DFT results

Within r2SCAN+D3(BJ), the TiRu3P2(010) surface (Pmc21) (slab thickness = 13.6 Å) is found to have a work function of 3.98 eV.

Within GGA-PBEsol, the (001) surface of RuGeSi (P4/nmm) (5.4 Å film) is found to have a work function of 4.93 eV.